First-principles data

When a C atom (in C4H11GaN2; bonded to 3 H and N; one of 3 alike) of the adsorbed product of the step O-Ga(NMe2)2* + H → O-Ga(NMe2)(NMeCH2)* + H2 (earlier: Ga(NMe2)3 monomer binds at O-H and loses NMe2 as HNMe2) on silanol-terminated SiO$_{2}$ (α-cristobalite, (101) face) with 4.9 single ≡Si–OH sites per nm² (at a coverage of 0.61/nm²) is calculated with r2SCAN+rVV10 (remark: the product may have lower forms), the shortest bond length C-H is 1.09 Å, the longest bond length C-H is 1.10 Å, the bond length C-N is 1.47 Å and the height above the adsorbate-free surface's top heavy atom is 2.8 Å.